First-principles data

the study of adsorption in HSE06 (starting from r2SCAN's structures) run on 4H-SiC [No. 186], (11-20) surface finished: HSE06 adsorption energy of CO = -1.12 eV
the study of adsorption in HSE06 (starting from r2SCAN's structures) run on Ga8SbAs7 [F-43m], (110) surface (remark: on one of two sides that nearly tie) finished: HSE06 adsorption energy of CO = -0.23 eV
the study of adsorption in HSE06 (starting from r2SCAN's structures) run on BaAg3F6 [Cmmm], (021) surface finished: HSE06 adsorption energy of CO = 0.01 eV
the study of adsorption in HSE06 (starting from r2SCAN's structures) run on La3MgAlS7 [P63], (11-20) surface finished: HSE06 adsorption energy of CO = -0.33 eV
the study of adsorption in HSE06 (starting from r2SCAN's structures) run on Ag2GaAlO4 [No. 164], (10-10) surface finished: HSE06 adsorption energy of CO = -0.37 eV
the study of adsorption in HSE06 (starting from r2SCAN's structures) run on LiAgGa2Te4 [I-4], (110) surface finished: HSE06 adsorption energy of CO = -0.34 eV
the study of adsorption in HSE06 (starting from r2SCAN's structures) run on La2Pd4Cu3 [No. 12], (001) surface, slab: large finished: HSE06 adsorption energy of CO = -1.091 eV
the study of adsorption in HSE06 (starting from r2SCAN's structures) run on Sn5Se7 [No. 11], (001) surface, slab: large finished: HSE06 adsorption energy of CO = -0.01 eV
the study of adsorption in HSE06 (starting from r2SCAN's structures) run on chalcopyrite-type ZnSnP2, (100) surface finished: HSE06 adsorption energy of CO = -0.33 eV
the study of adsorption in HSE06 (starting from r2SCAN+rVV10's structures) run on CsNb6Te8 [P-3], (10-10) surface finished: HSE06 adsorption energy of CO = -2.34 eV
the study of adsorption in HSE06 (starting from r2SCAN's structures) run on ZnSnAsP [I212121], (102) surface, slab: large finished: HSE06 adsorption energy of CO = -0.25 eV
the study of adsorption in HSE06 (starting from r2SCAN+rVV10's structures) run on Na2MgBr4 [Cmmm], (201) surface finished: HSE06 adsorption energy of CO = -0.23 eV
the study of adsorption in HSE06 (starting from r2SCAN+rVV10's structures) run on AgAsSe3F6 [No. 12], (010) surface finished: HSE06 adsorption energy of CO = 0.00 eV
the study of adsorption in HSE06 (starting from r2SCAN's structures) run on CuZn2GaTe4 [I-42m], (102) surface finished: HSE06 adsorption energy of CO = -0.51 eV
the study of adsorption in HSE06 (starting from r2SCAN's structures) run on Sc2TiO5 [No. 36], (110) surface finished: HSE06 adsorption energy of CO = -0.33 eV
the study of adsorption in HSE06 (starting from r2SCAN+rVV10's structures) run on Ba2Ag2HfSe5 [No. 12], (111) surface finished: HSE06 adsorption energy of CO = -0.63 eV
the study of adsorption in HSE06 (starting from r2SCAN's structures) run on TaVO5 [Pnma], (100) surface finished: HSE06 adsorption energy of CO = -0.39 eV
the study of adsorption in HSE06 (starting from r2SCAN's structures) run on Y3Pt5Cu2 [P4/mbm], (311) surface finished: HSE06 adsorption energy of CO = -1.702 eV
the study of adsorption in HSE06 (starting from r2SCAN+rVV10's structures) run on AgCd2AlTe4 [No. 121], (102) surface, slab: large finished: HSE06 adsorption energy of CO = -0.45 eV
the study of adsorption in HSE06 (starting from r2SCAN's structures) run on N-Nb2O5, (001) surface finished: HSE06 adsorption energy of CO = -0.21 eV
the study of adsorption in HSE06 (starting from r2SCAN+rVV10's structures) run on CsAuSiS3 [No. 12], (110) surface finished: HSE06 adsorption energy of CO = -0.08 eV
the study of adsorption in HSE06 (starting from r2SCAN+rVV10's structures) run on CdAlSbS [No. 160], (11-20) surface finished: HSE06 adsorption energy of CO = -0.43 eV
the study of adsorption in HSE06 (starting from r2SCAN+rVV10's structures) run on BiSb3Se6 [No. 11], (10-2) surface, slab: large finished: HSE06 adsorption energy of CO = -0.02 eV
the study of adsorption in HSE06 (starting from r2SCAN+rVV10's structures) run on ordered Mg0.75Hg0.25Te [No. 215], (100) surface finished: HSE06 adsorption energy of CO = -0.21 eV
the study of adsorption in HSE06 (starting from r2SCAN's structures) run on hcp Ru, (0001) surface finished: HSE06 adsorption energy of CO = -2.004 eV
the study of adsorption in HSE06 (starting from r2SCAN+rVV10's structures) run on OsSi2 [Cmce], (110) surface finished: HSE06 adsorption energy of CO = -1.67 eV
the study of adsorption in HSE06 (starting from r2SCAN's structures) run on Na2InAlTe4 [I-4], (100) surface finished: HSE06 adsorption energy of CO = -0.15 eV
the study of adsorption in HSE06 (starting from r2SCAN+rVV10's structures) run on CN [R-3m], (0001) surface, slab: large finished: HSE06 adsorption energy of CO = 0.00 eV
the study of adsorption in HSE06 (starting from r2SCAN+rVV10's structures) run on RbErS2 [R-3m], (10-14) surface finished: HSE06 adsorption energy of CO = -0.36 eV
the study of adsorption in HSE06 (starting from r2SCAN's structures) run on stannite CuZn2GaSe4 [No. 121], (102) surface finished: HSE06 adsorption energy of CO = -0.53 eV
the study of adsorption in HSE06 (starting from r2SCAN's structures) run on SrZn(SO3)2 [P21/c], (011) surface, slab: large finished: HSE06 adsorption energy of CO = -0.32 eV
the study of adsorption in HSE06 (starting from r2SCAN's structures) run on VW [No. 65], (111) surface finished: HSE06 adsorption energy of CO = -2.56 eV